| Crystal | Symmetry | Functional | Result |
|---|---|---|---|
| HfK₂I₂Br₄ | No. 139 | r2SCAN+rVV10 | mean Bader charge (K) 0.88 e; mean Bader charge (Hf) 2.25 e; mean Bader charge (I) -0.64 e; mean Bader charge (Br) -0.68 e |
| GaCu₂Ca | No. 166 | r²SCAN | mean Bader charge (Ca) 1.41 e; mean Bader charge (Cu) -0.56 e; mean Bader charge (Ga) -0.29 e |
| AlPd₈ | No. 139 | r²SCAN | mean Bader charge (Pd) -0.24 e; mean Bader charge (Al) 1.88 e |
| AlRhFeTi | No. 216 | r²SCAN | mean Bader charge (Ti) 1.45 e; mean Bader charge (Fe) -0.97 e; mean Bader charge (Rh) -2.31 e; mean Bader charge (Al) 1.83 e |
| InAu₂AgSr | No. 119 | r²SCAN | mean Bader charge (Sr) 1.47 e; mean Bader charge (Ag) -0.12 e; mean Bader charge (Au) -0.91 e; mean Bader charge (In) 0.48 e |
| InAu₄Ag | No. 65 | r²SCAN | mean Bader charge (Ag) 0.26 e; mean Bader charge (Au) -0.29 e; mean Bader charge (In) 0.91 e |
| EuK₂P₄O₁₂ | No. 82 | r²SCAN | mean Bader charge (K) 0.89 e; mean Bader charge (Eu) 1.69 e; mean Bader charge (P) 3.85 e; mean Bader charge (O) -1.57 e |
| WRb₂Br₄F₂ | No. 12 | r2SCAN+U+rVV10 | mean Bader charge (Rb) 0.87 e; mean Bader charge (W) 2.20 e; mean Bader charge (Br) -0.62 e; mean Bader charge (F) -0.74 e |
| ZrMg₂S₄ | No. 63 | r²SCAN | mean Bader charge (Mg) 1.70 e; mean Bader charge (Zr) 2.19 e; mean Bader charge (S) -1.40 e |
| LaAg3Ga | Cm | r²SCAN | mean Bader charge (La) 1.55 e; mean Bader charge (Ag) -0.47 e; mean Bader charge (Ga) -0.14 e |
| Al₂Zn₂Ba | No. 139 | r²SCAN | mean Bader charge (Ba) 1.18 e; mean Bader charge (Zn) -0.73 e; mean Bader charge (Al) 0.15 e |
| In₂Ag₂Se₃S | No. 5 | r2SCAN+rVV10 | mean Bader charge (Ag) 0.35 e; mean Bader charge (In) 1.19 e; mean Bader charge (Se) -0.73 e; mean Bader charge (S) -0.88 e |